- Ca3AuGa3Ge2 (P-62m): r2SCAN meta-GGA reflectance (450 nm) 59 %, reflectance (550 nm) 62 %, reflectance (633 nm) 57 %, reflectance (650 nm) 57 %
- Pd5Se8 (F-43m): HSE06 hybrid DFT calculated band gap 0.00 eV